Pd2CuSn4 (space group R-3m), -1.6% biaxial strain in the (10-10) plane by r²SCAN -> wavenumber of the lowest-lying optical phonon at the Brillouin zone centre (negative if imaginary) 50.17 cm-1
Pd4InGaAl4 (space group C2/m), at 3 GPa by MACE-MPA-0 (machine-learned potential) -> wavenumber of the lowest-lying optical phonon at the Brillouin zone centre (negative if imaginary) 46.54 cm-1